SiONH (space group Ima2) was studied in DFT (PBE), where its ρ_calc equals 2.05 g/cc, its energy relative to competing phases equals 25 meV atom⁻¹ and its cohesive energy (E_coh) equals 5.26 eV atom⁻¹.
The (100) surface of rock-salt TaC (space group Fm-3m) was studied in r2SCAN meta-GGA, where its work function φ equals 3.59 eV. In the lab, TaC (Fm-3m) shows a work function of 3.8 eV.
Within r2SCAN+rVV10, GaCsB₂O₅ (space group C2) is found to have a net spin moment of 0.00 μB/atom.
Within r2SCAN meta-GGA, Zn₂Au₄Gd (space group I4/mmm) is found to have a V/N of 18.2 Å^3/atom.
Zn₂Zr₇Te₂ (space group Imm2) was studied in r2SCAN meta-GGA, where its E_form equals -0.48 eV atom⁻¹.
ThFeAl (space group P-62m) was studied in r2SCAN meta-GGA, where its ρ_calc equals 8.73 g/cc, its cohesive energy (E_coh) equals 4.92 eV atom⁻¹ and its electronic density of states at the Fermi level N(E_F) equals 0.608 per eV per atom.
Within r2SCAN meta-GGA, WTaNaO₆ (space group Ima2) is found to have an E_form of -2.62 eV atom⁻¹.
Within DFT (PBE), Al₂Pt₃ (space group Pnma) is found to have a net spin moment of 0.00 μB/atom.
Within r2SCAN+DMFT on the frontier bands at 600 K, rubidium tetrachlorochromate(II) (space group Cmce) (bands: r2scan, kelvin: 600) is found to have an instantaneous local magnetic moment along one axis from DMFT on the frontier bands of 3.99 μ_B.
BaCe2ZnS5 (space group I4/mcm) was studied in r2SCAN meta-GGA (remark: the magnetic order is undecided), where its maximum atomic magnetic moment μ_max equals 0.98 μ_B, its saturation magnetisation μ_0M_s equals 0.11 T and its magnetic energy difference ΔE = E_other − E_FM (lowest-energy other order) equals 1 meV per magnetic atom.
Within r2SCAN meta-GGA, Ir₂SbAsTe₂ (space group Pc) is found to have a net spin moment of 0.00 μB/atom.
NaPdPtZn3 (space group P6/mmm) was studied in r2SCAN meta-GGA, where its ρ_calc equals 8.42 g/cc, its energy relative to competing phases equals 27 meV atom⁻¹, its cohesive energy (E_coh) equals 2.99 eV atom⁻¹ and its electronic density of states at the Fermi level N(E_F) equals 0.22 per eV per atom.